First-principles data

[DFT-r2SCAN] CaLa2S4 (space group I-42d): volumetric mass density = 4.49 g/cm^3, cohesive energy = 5.60 eV per atom; vs experimental value: CaLa2S4 (I-43d): density 4.524 g/cm³